Calculated properties

Within HSE06, N on O's site in amorphous Ga-Zn oxide (Ga:Zn = 5:1) (mean over sites) (remark: a learned potential made the glass; not checked against measurements, and a related check on crystals missed; the sites that gave a value needn't be typical) is found to have a reaction energy of filling the O vacancy (negative if favourable) (from ½N2, charge +2 when empty and -1 when filled, Fermi level at the conduction band minimum) of -2.09 eV. Cl on O's site in amorphous Ga-Zn oxide (Ga:Zn = 1:1) (at an O site originally bonded to Ga at 1.86 Å, Ga at 1.87 Å, Zn at 1.93 Å) was studied in HSE06 (relaxed in HSE06) (remark: a learned potential made the glass; not checked against measurements; one site in one model), where its reaction energy of filling the O vacancy (negative if favourable) (from ½Cl2, charge 0 when empty and +1 when filled, Fermi level at the conduction band minimum) equals -1.27 eV and its reaction energy of filling the O vacancy (negative if favourable) (from ½Cl2, charge +2 when empty and +1 when filled, Fermi level at the conduction band minimum) equals -2.60 eV. F on O's site in amorphous Ga-Zn oxide (Ga:Zn = 1:5) (at an O site originally bonded to Ga at 1.87 Å, Zn at 2.02 Å, Zn at 2.03 Å, Zn at 2.12 Å) was studied in HSE06 (remark: a learned potential made the glass; not checked against measurements; one site in one model; includes a lasting rearrangement of the glass), where its reaction energy of filling the O vacancy (negative if favourable) (from ½F2, charge 0 when empty and +1 when filled, Fermi level at the conduction band minimum) equals -4.94 eV and its reaction energy of filling the O vacancy (negative if favourable) (from ½F2, charge +2 when empty and +1 when filled, Fermi level at the conduction band minimum) equals -5.03 eV. Within HISS, one N atom replacing one O atom in amorphous In-Ga oxide (In:Ga atomic ratio 1:2) (at an O site originally bonded to Ga at 1.94 Å, Ga at 1.97 Å, In at 2.19 Å) (remark: a learned potential made the glass; not checked against measurements, and a related check on crystals missed; one site in one model) is found to have a reaction energy of filling the O vacancy (negative if favourable) (from ½N2, charge +2 when empty and -1 when filled, Fermi level at the conduction band minimum) of 0.35 eV. Within DD-PBE0, one Cl atom replacing one O atom in amorphous In-Zn oxide (In:Zn atomic ratio 1:5) (at an O site originally bonded to Zn at 1.96 Å, Zn at 1.99 Å, Zn at 2.01 Å, Zn at 2.09 Å) (remark: a learned potential made the glass; not checked against measurements; one site in one model) is found to have a reaction energy of filling the O vacancy (negative if favourable) (from ½Cl2, charge 0 when empty and +1 when filled, Fermi level at the conduction band minimum) of -2.02 eV and a reaction energy of filling the O vacancy (negative if favourable) (from ½Cl2, charge +2 when empty and +1 when filled, Fermi level at the conduction band minimum) of -2.05 eV. N on O's site in amorphous Ga-Zn oxide (Ga:Zn = 2:1) (at an O site originally bonded to Ga at 1.80 Å, Ga at 1.84 Å, Zn at 2.13 Å) was studied in HISS (remark: a learned potential made the glass; not checked against measurements, and a related check on crystals missed; one site in one model), where its reaction energy of filling the O vacancy (negative if favourable) (from ½N2, charge 0 when empty and -1 when filled, Fermi level at the conduction band minimum) equals -0.55 eV and its reaction energy of filling the O vacancy (negative if favourable) (from ½N2, charge +2 when empty and -1 when filled, Fermi level at the conduction band minimum) equals -2.21 eV. F on O's site in amorphous Ga-Zn oxide (Ga:Zn = 1:2) (mean over sites) was studied in DD-PBE0 (remark: a learned potential made the glass; not checked against measurements), where its reaction energy of filling the O vacancy (negative if favourable) (from ½F2, charge 0 when empty and +1 when filled, Fermi level at the conduction band minimum) equals -3.71 eV and its reaction energy of filling the O vacancy (negative if favourable) (from ½F2, charge +2 when empty and +1 when filled, Fermi level at the conduction band minimum) equals -5.67 eV. a single Cl-for-O substitution in amorphous-phase InGaZnO₄ (at an O site originally bonded to Zn at 1.91 Å, In at 2.16 Å, In at 2.16 Å, In at 2.29 Å) was studied in r²SCAN (remark: a learned potential made the glass; not checked against measurements; one site in one model), where its reaction energy of filling the O vacancy (negative if favourable) (from ½Cl2, charge 0 when empty and +1 when filled, Fermi level at the conduction band minimum) equals -1.65 eV and its reaction energy of filling the O vacancy (negative if favourable) (from ½Cl2, charge +2 when empty and +1 when filled, Fermi level at the conduction band minimum) equals -2.16 eV.